DFT results

InGa15Mo8O48 in Fmm2 | r2SCANh | computed electronic band gap E_g with SOC included: 1.88 eV | crystal density: 6.02 g cm⁻³ | energy above the lowest-energy combination of other phases: 84 meV/atom
tetragonal Ba16HfZr3Ti12O48 in I4mm, No. 107 | hybrid DFT (HSE06) | computed electronic band gap E_g with SOC included: 3.59 eV | crystal density: 6.26 g cm⁻³ | energy above the lowest-energy combination of other phases: 7 meV/atom